Computed values

Crystal	Symmetry	Functional	Density of electronic states g(E) within roughly 0.2 eV on either side of the Fermi level [states/eV per atom]	Average Fermi velocity [10⁵ m/s]	Isotropically averaged Drude plasma energy [eV]	⟨ρλ⟩ (orientational average) [10⁻¹⁶ Ω m²]
MgAgInGa	Cm, monoclinic	r²SCAN	0.253	10.51	6.212	14.41